Computed values

We ran optB86b-vdW on r2SCAN geometries on Be diffusion via vacancies in Ta$_2$AlC (space group P6$_3$/mmc) (on the Al sublattice, in a pair with one Al vacancy) (remark: the same calculation in r2SCAN missed its lab check) and found that its Q at fixed vacancy concentration is 0.74 eV.
We ran DFT-r2SCAN on a Ga atom (bonded to 5 O at 1.87 to 2.01 Å) in non-crystalline In–Ga–Zn oxide with [In]:[Ga]:[Zn] = 1:3:2 (quenched sample no. 6, free of defects) (remark: such values missed their lab check; a learned potential made the glass) and found that its NQCC C_Q for Ga-71 is 9.2 MHz and its EFG asymmetry parameter η is 0.80.
When the overall Mo(s) deposition reaction from Mo(PF$_3$)$_6$(g) and O$_2$(g), releasing 2 POF$_3$(g) and 4 PF$_3$(g) is calculated with ωB97M(2) with measured sublimation enthalpies (remark: the same calculation in ωB97M-V missed its lab check), the reaction enthalpy at 298 K is -2.90 eV.
When vanadium at the Ta position in TaC (tantalum monocarbide) (space group Fm$\bar{3}$m) is calculated with DFT-r2SCAN (remark: not checked against measurements), the solution energy of V relative to bulk V and bulk Ta is 0.34 eV.
When Sb at the Cu(111)/TiN(111) coincidence interface with Ti-terminated TiN (one solute per 0.66 nm² of interface, lattice-matched at 4:3 surface cells with a 30° twist, mismatch strain of -2.4% and -2.4% taken up by TiN) is calculated with DFT-r2SCAN (remark: not checked against measurements; an idealized interface, with no sites tried inside the TiN; the conductor would break within itself first), the E$_{seg}$^FS, solute from a bulk substitutional site in Cu to the Cu fracture surface (negative = binding) is -1.94 eV.
When Ga-La co-doped h-BN-like AlN (16.7% Ga, 16.7% La of cation sites), constrained to be planar (unstressed, disorder represented by a single Al$_{32}$Ga$_8$La$_8$N$_{48}$ quasirandom cell) is calculated with DFT-r2SCAN (remark: not checked against measurements), the ΔE relative to wurtzite is 347.9 meV per formula unit.
We ran rev-vdW-DF2 on Rh_3 on bare La$_2$O$_3$(0001) (hexagonal phase) (unreacted with the surface) (remark: the same calculation in r2SCAN+rVV10 missed its lab check) and found that its energy change on going from the flat-lying to the heaped or upright form is 0.82 eV.
When the etch step (*Ge)2(*GeH)Ge(OH) + H2O(g) + NH3(g) → (*Ge)2Ge(OH)2 + *GeH2 + NH3(g) (H2O breaking the Ge-Ge dimer bond, with NH3 as the proton's relay) on Ge(100)-(2×1), with one H on each dimer atom (1.28 nm² cell) is calculated with r2SCAN+rVV10 (remark: its k-points omit Γ, so the gap may be too wide; other bonds change too), the E$_{HOMO}$ of the reacted slab (E$_{vac}$ = 0, any gas product removed) is -4.79 eV and the lowest unoccupied energy level of the slab relative to vacuum after the reaction step and removal of any gaseous product is -3.33 eV.
We ran ωB97M-V/SMD//B3LYP-D4 on the third reaction intermediate for HF$_2$⁻-induced rupture of the Si-Ge bond in a SiF$_3$-Ge(SiH$_3$)$_3$ cluster representing SiGe, in aqueous solution (3 further explicit waters, etchant at 1 mol/L, associative path; at this point: with the bond broken and a new group on the center) and found that its q$_{IAO}$(central Si) is 2.10 e and its leaving Ge atom charge (IAO) is -0.58 e.
We ran rev-vdW-DF2 on the band of the Si-O stretch of OH bonded to Si (mixed with the motion of the slab's own bonds; bend of OH bonded to Si; 5 modes per cell) at the reacting site before the step Ta-O-H* + HfCl4 → Ta-O-HfCl3* + HCl (earlier: TaCl5 binds at O-H and loses Cl as HCl, then H2O replaces the grafted group's Cl with OH, releasing HCl (four times)) on α-cristobalite SiO2(101) with 4.9 single silanols per nm² (1.6 nm² cell) (remark: not checked against measurements) and found that its absolute IR intensity A per cell (E-field perpendicular to the surface) is 250 km/mol.
We ran r2SCAN with half a core hole on an O atom (neighbours Ga at 1.83 Å (which has 4 O), Ga at 1.86 Å (4 O), In at 2.07 Å (5 O)) in In-Ga-O in the amorphous phase (In:Ga at. ratio 1:5) (undefected host, quenched structure no. 6, broadening width 1 eV, energies corrected to reproduce the experimental peak in ZnO) (remark: not checked against measurements; a learned potential made the glass) and found that its O K-edge σ$_{abs}$ at peak 1 of 4 is 1.04 Mb, its maximum cross-section σ$_{max}$ of O K-edge absorption peak 2 of 4 is 1.26 Mb, its O K-edge XANES intensity at the top of peak 3 of 4 (as a cross section) is 0.92 Mb and its O K-edge absorption cross section at the 4th of 4 peaks is 0.49 Mb.
We ran r2SCAN+rVV10 on the reaction Nb-O + HF → Nb-F + H-O of one molecule with one Nb-O bond in amorphous phase of Nb$_2$O$_5$ (reacted configuration for one typical 2 Å bond, starting first shell of attacked Nb: 6 O, of departing O: 2 Nb, starting angle at O 163°) (remark: a learned potential made the glass; other bonds change too; the attacked bond doesn't fully break) and found that its separation between the Nb under attack and the departing O is 2.26 Å, its Nb–F_mol distance at the attacked Nb is 2.45 Å, its separation between the incoming molecule's F and the transferred H is 3.73 Å and its distance between the leaving O and the transferred H is 0.97 Å.